CoCuAl (space group I4mm, tetragonal), (100) surface, d_slab = 7.2 Å; MACE-MPA-0 (machine-learned potential); E_surf: 1.95 J/m^2
Nb, (110) surface, d_slab = 11.5 Å; PET-OMAD-S (machine-learned potential); E_surf: 2.12 J/m^2; vs experimental value: Nb (Im-3m): mean surface energy = 2.21 J/m² (at melting point, in vacuum, zero creep)
Cd3ZnS2Se2 (space group Cm, monoclinic), (010) surface, d_slab = 8.3 Å; LDA (remark: doubtful: it includes the strain energy of another functional's geometry); E_surf: 0.50 J/m^2
TiMo (space group Cmmm, orthorhombic), (010) surface, d_slab = 11.7 Å; PET-MAD-S 1.6 (machine-learned potential); E_surf: 2.38 J/m^2
zinc-blende CdS (space group F-43m), (110) surface, 12.4 Å film; PET-MAD-S 1.6 (machine-learned potential); E_surf: 0.45 J/m^2
thortveitite-type Y2Si2O7, (110) surface, d_slab = 5.4 Å; PBE; E_surf: 1.04 J/m^2
wurtzite BeO (space group P63mc), (11-20) surface, 8.1 Å film; PW91 (remark: doubtful: it includes the strain energy of another functional's geometry); E_surf: 1.41 J/m^2
TiGeO4 (space group Cmmm, orthorhombic), (010) surface, d_slab = 9.8 Å; LAK (remark: doubtful: it includes the strain energy of another functional's geometry); E_surf: 1.36 J/m^2
matlockite-type SrFCl (space group P4/nmm), (100) surface, 8.3 Å film; MACE-MPA-0 (machine-learned potential); E_surf: 0.39 J/m^2
SiC (space group P-6m2, hexagonal), (11-20) surface, d_slab = 6.2 Å; MEAM (force field); E_surf: 3.32 J/m^2; vs experimental value: SiC (phase not stated): mean surface energy = 2.8 J/m² (ceramic)
epsilon-TaN (space group P-62m, hexagonal), (10-10) surface, d_slab = 6.0 Å; PET-MAD-S 1.6 (machine-learned potential); E_surf: 3.43 J/m^2
Cs2SnI6 double perovskite, (111) surface, d_slab = 20.9 Å; PBE; E_surf: 0.04 J/m^2
Al3PAs2 (space group P3m1, trigonal), (11-20) surface, d_slab = 9.9 Å; PBE (remark: doubtful: it includes the strain energy of another functional's geometry); E_surf: 0.78 J/m^2
SC16 GaAs (space group Pa-3, cubic), (001) surface, d_slab = 3.5 Å; LDA (remark: doubtful: it includes the strain energy of another functional's geometry); E_surf: 0.51 J/m^2; vs experimental value: GaAs (F-43m): surface energy = 0.87 J/m² ((110) face, fracture energy, fracture experiments)
Ca2N (space group R-3m), (11-20) surface, 3.6 Å film; PBEsol; E_surf: 0.68 J/m^2
Ba2Bi2O2Se3 (space group C2/m, monoclinic), (010) surface, d_slab = 4.2 Å; PBEsol; E_surf: 0.42 J/m^2
2H-GaCuO2 (space group P63/mmc), (10-10) surface, 7.9 Å film; PBE+U (remark: doubtful: it includes the strain energy of another functional's geometry); E_surf: 0.74 J/m^2
AuCuSnBi (space group P3m1, trigonal), (11-20) surface, d_slab = 8.7 Å; PET-OMAD-S (machine-learned potential); E_surf: 0.70 J/m^2
SiAl2 (space group P-3m1, trigonal), (10-10) surface, d_slab = 17.2 Å; PBE+D3 (remark: doubtful: it includes the strain energy of another functional's geometry); E_surf: 1.12 J/m^2
ordered Mg0.5Zn0.5O (space group P4/mmm, tetragonal), (110) surface, d_slab = 8.6 Å; r²SCAN (remark: doubtful: it includes the strain energy of another functional's geometry); E_surf: 1.02 J/m^2
Li2GeO3 (space group Cmc21, orthorhombic), (100) surface, d_slab = 14.4 Å; RPBE (remark: doubtful: it includes the strain energy of another functional's geometry); E_surf: 0.45 J/m^2
Au3Bi (space group Pmmn, orthorhombic), (100) surface, d_slab = 7.0 Å; PBE; E_surf: 0.69 J/m^2
ZrTi2N3 (space group I4/mmm, tetragonal), (110) surface, d_slab = 6.5 Å; r²SCAN (remark: doubtful: it includes the strain energy of another functional's geometry); E_surf: 1.36 J/m^2
L12 ScAl3, (111) surface, d_slab = 11.8 Å; WC (remark: doubtful: it includes the strain energy of another functional's geometry); E_surf: 1.38 J/m^2
NbAs2 (space group C2/m, monoclinic), (110) surface, d_slab = 12.4 Å; PET-OMAD-S+D3(BJ) (machine-learned potential); E_surf: 2.08 J/m^2
Ru2IrCo (space group I4/mmm, tetragonal), (100) surface, d_slab = 5.6 Å; LDA (remark: doubtful: it includes the strain energy of another functional's geometry); E_surf: 3.73 J/m^2
ordered Hf0.5Ti0.5O2 (space group Pmn21, orthorhombic), (100) surface, d_slab = 7.8 Å; vdW-DF-cx (remark: doubtful: it includes the strain energy of another functional's geometry); E_surf: 0.60 J/m^2
Cu, (001) surface, d_slab = 16.3 Å; EAM (force field); E_surf: 1.29 J/m^2; vs experimental value: Cu (Fm-3m): mean surface energy = 1.7 J/m² (solid-vapor)
Si3C (space group P3m1), (11-20) surface, 5.1 Å film; r2SCAN+D4 (remark: doubtful: it includes the strain energy of another functional's geometry); E_surf: 1.21 J/m^2
HfZr2S6 (space group P-3m1, trigonal), (11-20) surface, d_slab = 4.7 Å; LDA; E_surf: 0.23 J/m^2
ordered Mg0.5Zn0.5 (space group Pmmn, orthorhombic), (100) surface, d_slab = 4.7 Å; PBEsol; E_surf: 1.13 J/m^2
1T-PtTe2, (10-10) surface, d_slab = 10.5 Å; PBE; E_surf: 0.50 J/m^2